Simulation summary

crystal & system & theory & remark & result \\
\hline
4L-MoS$_2$ in the AbA/BaB/AbA/BaB stacking configuration & sites lettered from the bottom, anions in capitals & r2SCAN+rVV10 & not checked against measurements & Γ-point valence band edge referenced to the upper vacuum level -5.558 eV; layer 1 contribution to the VBM (layers counted from the bottom) 10 %; layer 2 contribution to the VBM (layers counted from the bottom) 40 %; layer 3 contribution to the VBM (layers counted from the bottom) 40 %; layer 4 contribution to the VBM (layers counted from the bottom) 10 %; CBM energy at 0.53 of the distance from Γ to K, referenced to the top-surface vacuum level -4.407 eV \\
4-layer stack of H-MoTe2 in AbA BcB CbC BcB stacking & sites lettered from the bottom, anions in capitals & optB86b-vdW & not checked against measurements & valence band edge E$_v$ relative to the vacuum above the top surface -4.956 eV; conduction band edge with respect to the vacuum level above the slab -4.129 eV \\
a 5-layer stack of WS2 in AbA BcB AbA CaC AbA stacking & sites lettered from the bottom, anions in capitals & optB86b-vdW & not checked against measurements & valence band edge E$_v$ relative to the vacuum above the top surface -5.316 eV; conduction band edge with respect to the vacuum level above the slab -4.217 eV \\
antiparallel-stacked HfSe$_2$ bilayer in the AbC AcB configuration & at -2% biaxial strain, sites lettered from the bottom, anions in capitals & HSE06 on r2SCAN+rVV10 geometries & not checked against measurements & Γ-point valence band edge referenced to the upper vacuum level -5.790 eV; layer 1 contribution to the VBM (layers counted from the bottom) 78 %; layer 2 contribution to the VBM (layers counted from the bottom) 22 %; energy of the conduction band bottom at M with the top-side vacuum level set to zero -4.882 eV; share of the CBM partial charge density in layer 1 from the bottom 1 %; share of the CBM partial charge density in layer 2 from the bottom 99 % \\
3-layer stack of BN in Ab Ba Ab stacking & sites lettered from the bottom, anions in capitals & optB86b-vdW & not checked against measurements & valence band edge E$_v$ relative to the vacuum above the top surface -5.993 eV; conduction band edge with respect to the vacuum level above the slab -1.672 eV \\
antiparallel-stacked HfS$_2$ bilayer in the AbC AcB configuration & sites lettered from the bottom, anions in capitals & rev-vdW-DF2 & not checked against measurements & valence band edge E$_v$ relative to the vacuum above the top surface -6.461 eV; conduction band edge with respect to the vacuum level above the slab -5.346 eV \\
a 3-layer stack of WSe2 in AbA BcB AbA stacking & sites lettered from the bottom, anions in capitals & DFT-LDA & not checked against measurements & valence band edge E$_v$ relative to the vacuum above the top surface -5.074 eV; conduction band edge with respect to the vacuum level above the slab -3.972 eV \\
bilayer of α-In2Se3-type Ga2S3 (fourfold side up) on α-In2Se3-type Ga2S3 (fourfold side down) in AbBcA CaBbC stacking & sites lettered from the bottom, anions in capitals & DFT-LDA & not checked against measurements & valence band edge E$_v$ relative to the vacuum above the top surface -5.377 eV; conduction band edge with respect to the vacuum level above the slab -3.892 eV \\
parallel bilayer InSe with AbbA BccB stacking & at -2% biaxial strain, sites lettered from the bottom, anions in capitals & r2SCAN+rVV10 & not checked against measurements & highest valence-band energy minus the top-side vacuum energy, at 0.19 of the way from the Γ point to the K point -6.073 eV; layer 1 contribution to the VBM (layers counted from the bottom) 50 %; layer 2 contribution to the VBM (layers counted from the bottom) 50 %; CBM energy at the Γ point referenced to the top-surface vacuum level -4.181 eV; share of the CBM partial charge density in layer 1 from the bottom 49 %; share of the CBM partial charge density in layer 2 from the bottom 51 % \\
single-layer GeSe with the SnS-type structure & at +2% strain along the zigzag axis with the other axis held, relaxed from a polar start & DFT (r2SCAN) & not checked against measurements & valence band edge E$_v$ relative to the vacuum above the top surface -5.233 eV; conduction band edge with respect to the vacuum level above the slab -3.288 eV \\
bilayer of α-In2Se3 (fourfold side down) in AbBcA CbBaC stacking & sites lettered from the bottom, anions in capitals & DFT-LDA & not checked against measurements; rough, as the gap is nearly or fully closed; a layer's own planes slip at some shifts, so it may keep its form only by symmetry & valence band edge E$_v$ relative to the vacuum above the top surface -6.483 eV; conduction band edge with respect to the vacuum level above the slab -6.562 eV \\
single layer of SnS-type SnS & at -2% biaxial strain, relaxed from a polar start & r2SCAN+rVV10 & not checked against measurements & valence band maximum relative to the vacuum above (at 0.74 of the way from Γ to X) -4.823 eV; CBM energy at the Γ point referenced to the top-surface vacuum level -3.138 eV \\
parallel bilayer of Bi2Se3 on InSe in AbbA CaBcA stacking & sites lettered from the bottom, anions in capitals, strained to a common lattice & DFT-LDA & not checked against measurements & valence band edge E$_v$ relative to the vacuum above the top surface -5.674 eV; conduction band edge with respect to the vacuum level above the slab -5.075 eV \\
3-layer stack of MoSi2N4 in AbBcBbA BcCaCcB CbBaBbC stacking & sites lettered from the bottom, anions in capitals & optB86b-vdW & not checked against measurements & valence band edge E$_v$ relative to the vacuum above the top surface -5.389 eV; conduction band edge with respect to the vacuum level above the slab -3.791 eV \\
AbA CaC-stacked van der Waals heterostructure of monolayer MoSSe (Se-Mo-S, Se side down) on monolayer WSe$_2$ & sites lettered from the bottom, anions in capitals, strained to a common lattice & DFT-LDA & not checked against measurements & valence band edge E$_v$ relative to the vacuum above the top surface -5.983 eV; conduction band edge with respect to the vacuum level above the slab -4.713 eV \\
AbA CaC AbA-stacked MoS$_2$/WS$_2$/MoS$_2$ heterotrilayer & sites lettered from the bottom, anions in capitals, strained to a common lattice & DFT-LDA & not checked against measurements & valence band edge E$_v$ relative to the vacuum above the top surface -5.472 eV; conduction band edge with respect to the vacuum level above the slab -4.459 eV \\
stack of α-In2Se3-type Ga2Se3 (fourfold side down), α-In2Se3-type Ga2Se3 (fourfold side up) and α-In2Se3-type Ga2Se3 (fourfold side up) (bottom to top) in AbBcA BaCcB CbAaC stacking & sites lettered from the bottom, anions in capitals & optB86b-vdW & not checked against measurements; rough, as the gap is nearly or fully closed & valence band edge E$_v$ relative to the vacuum above the top surface -4.112 eV; conduction band edge with respect to the vacuum level above the slab -4.072 eV \\
a parallel bilayer of MoSe2 in AbA BcB stacking & under a vertical pressure of 1 GPa, sites lettered from the bottom, anions in capitals & rev-vdW-DF2 & not checked against measurements & valence band edge E$_v$ relative to the vacuum above the top surface -5.294 eV; conduction band edge with respect to the vacuum level above the slab -4.210 eV \\
bilayer of GaSe-type In2SSe (Se-In-In-S from the bottom) on InSe in AbbA CbbC stacking & sites lettered from the bottom, anions in capitals, strained to a common lattice & HSE06 on r2SCAN+rVV10 geometries & not checked against measurements & highest valence-band energy minus the top-side vacuum energy, at 0.19 of the way from the Γ point to the K point -6.398 eV; layer 1 contribution to the VBM (layers counted from the bottom) 50 %; layer 2 contribution to the VBM (layers counted from the bottom) 50 %; CBM energy at the Γ point referenced to the top-surface vacuum level -4.477 eV; share of the CBM partial charge density in layer 1 from the bottom 34 %; share of the CBM partial charge density in layer 2 from the bottom 66 % \\
stack of α-In2Se3-type In2S3 (fourfold side down), α-In2Se3-type In2S3 (fourfold side up) and α-In2Se3-type In2S3 (fourfold side down) (bottom to top) in AbBcA BcAaB AbBcA stacking & sites lettered from the bottom, anions in capitals & rev-vdW-DF2 with spin-orbit coupling & not checked against measurements & highest valence-band energy minus the top-side vacuum energy, at 0.41 of the way from the Γ point to the K point -7.042 eV; layer 1 contribution to the VBM (layers counted from the bottom) 50 %; layer 2 contribution to the VBM (layers counted from the bottom) 50 %; layer 3 contribution to the VBM (layers counted from the bottom) 0.00 %; CBM energy at the Γ point referenced to the top-surface vacuum level -6.311 eV; share of the CBM partial charge density in layer 1 from the bottom 17 % \\
stack of MoSe2, WSe2 and WSe2 (bottom to top) in AbA BcB CaC stacking & sites lettered from the bottom, anions in capitals, strained to a common lattice & r2SCAN+rVV10 & not checked against measurements & Γ-point valence band edge referenced to the upper vacuum level -5.182 eV; layer 1 contribution to the VBM (layers counted from the bottom) 11 %; layer 2 contribution to the VBM (layers counted from the bottom) 59 %; layer 3 contribution to the VBM (layers counted from the bottom) 30 %; CBM at K vs. vacuum (top surface) -4.061 eV; share of the CBM partial charge density in layer 1 from the bottom 100 % \\
a bilayer of H-MoSTe (Te-Mo-S from the bottom) on WSe2 in AbA BcB stacking & sites lettered from the bottom, anions in capitals, strained to a common lattice & HSE06 on r2SCAN+rVV10 geometries & not checked against measurements & Γ-point valence band edge referenced to the upper vacuum level -6.377 eV; layer 1 contribution to the VBM (layers counted from the bottom) 2 %; layer 2 contribution to the VBM (layers counted from the bottom) 98 %; CBM at K vs. vacuum (top surface) -5.150 eV; share of the CBM partial charge density in layer 1 from the bottom 100 %; share of the CBM partial charge density in layer 2 from the bottom 0.00 % \\
bilayer of WSSe (Se-W-S from the bottom) on MoSSe (S-Mo-Se from the bottom) in AbA CaC stacking & sites lettered from the bottom, anions in capitals, strained to a common lattice & HSE06 on r2SCAN+rVV10 geometries & not checked against measurements & Γ-point valence band edge referenced to the upper vacuum level -6.110 eV; layer 1 contribution to the VBM (layers counted from the bottom) 33 %; layer 2 contribution to the VBM (layers counted from the bottom) 67 %; CBM at K vs. vacuum (top surface) -4.325 eV; share of the CBM partial charge density in layer 1 from the bottom 100 %; share of the CBM partial charge density in layer 2 from the bottom 0.00 % \\
1L-WS$_2$ on polar 1L-CuGaP$_2$Se$_6$ & 2×2 on 1×1 cells, the polar layer strained to fit, the polar layer's dipole towards WS2, which lies on its side with the Cu & HSE06 on r2SCAN+rVV10 geometries & not checked against measurements & valence band maximum relative to the vacuum above (at K in the supercell's folded zone) -6.089 eV; layer 1 contribution to the VBM (layers counted from the bottom) 67 %; layer 2 contribution to the VBM (layers counted from the bottom) 33 %; conduction band edge position at the folded-zone centre, referred to the vacuum above the upper surface -4.161 eV; share of the CBM partial charge density in layer 1 from the bottom 96 %; share of the CBM partial charge density in layer 2 from the bottom 4 % \\